DFT results

r²SCAN+rVV10 predicts that BaSr2Te3 (P-3m1) has a vibrational free energy (50 K) of 16 meV/atom, a vibrational free energy (100 K) of 8 meV/atom, a vibrational free energy (200 K) of -23 meV/atom, a vibrational free energy (298 K) of -66 meV/atom, a vibrational free energy (600 K) of -242 meV/atom and a vibrational free energy (1000 K) of -536 meV/atom.

r2SCAN gives Ba$_2$Ca(BO$_3$)$_2$ (#12) an electron Frohlich coupling of 3.57, an electron polaron binding of 188 meV, an electron polaron mass of 2.0 m_e, a hole Frohlich coupling of 7.79 and a mean longitudinal polar phonon of 50 meV.